DFT results

Na3MnRh2Se6 [C2/m, No. 12] / r²SCAN / magnetic moment: 0.33 μB per atom
Y2RhPt [Amm2, No. 38] / r²SCAN / states at the Fermi level per eV per atom of its element (Y 4d): 0.55 / states at the Fermi level per eV per atom of its element (Rh 4d): 0.24 / states at the Fermi level per eV per atom of its element (Pt 5d): 0.13